Calculated properties

optPBE-vdW gives monoclinic Ta2CoSi2 (C2/m) a computed Eg of 0.00 eV.

r2SCAN predicts that the (100) surface plane of tetragonal Ti4MoC4 (I4/m) (6.8 Å film) has an average nearest-neighbor distance of 2.029 angstrom, a z_max − z_min of the slab's atomic positions of 6.107 angstrom and a shortest nearest-neighbor distance of 1.950 angstrom.